Computed values

- CsClO2 (Cmcm): r2SCAN shifted to the HSE06 gap direct optical absorption onset E_onset at 1 μm⁻¹ 4.92 eV, calculated onset energy in excess of the band gap Eg 0.76 eV, direct optical absorption onset E_onset at 10 μm⁻¹ 6.81 eV, coefficient of direct absorption for 589 nm light 0.00 per μm, maximum theoretical PV efficiency for a 0.5-micrometer-thick absorber (direct absorption only) 0.0 %